Computed values

At the r2SCAN level, interstitial Cu at the Σ5 (310)[001] symmetric tilt grain boundary in diamond-cubic Si (most stable interstitial site, charge +1, one solute atom per 0.94 nm²) (remark: not checked against measurements; no finite-size charge correction) shows a segregation energy from an interstitial site in bulk Si (negative if bound) of -0.39 eV.